First-principles data

CoNi5 in Cmmm, (100) surface, 10.4 Å film by PBEsol => average DOS within approximately ±0.2 eV of the Fermi level 1.378 states/eV per atom, spin polarisation of the electronic states near the Fermi level -80.90 %, largest local magnetic moment (spin contribution) 1.966 μB
2H-MoSe2 in P63/mmc by HSE06+D3(BJ) => theoretical widest band gap in the vicinity of the Fermi level 1.352 eV, theoretical ε(lowest unoccupied) − ε(highest occupied) 1.352 eV [lab value: band gap = 1.09 eV (indirect)]
monoclinic CoNi2Sn4 in No. 12, (110) surface, slab thickness = 11.3 Å by WC (remark: doubtful: it includes the strain energy of another functional's geometry) => surface energy per unit area 1.45 J m-2
Ca2Ir2RuAu in C2/m by HSE06 => theoretical E_gap 0.00 eV
orthorhombic CsLi2H6N3 in No. 63, P on the N site (P_N) (5-fold site), 1 of 12 replaced by MACE-MPA-0 (machine-learned potential) => substitution energy E_sub 0.78 eV
hexagonal Ta2WN3 in No. 187, (11-20) surface, slab thickness = 5.8 Å by r²SCAN => average DOS within approximately ±0.2 eV of the Fermi level 0.534 states/eV per atom
rhombohedral MgSnC2O6 in No. 148, Ga on the C site (Ga_C), 1 of 14 replaced by r²SCAN => net spin magnetisation per cell 1 μB, largest local magnetic moment (spin contribution) 0.057 μB
tetragonal Ba2Al4Si3Ge in No. 115 by LDA => average DOS within approximately ±0.4 eV of the Fermi level 0.360 states/eV per atom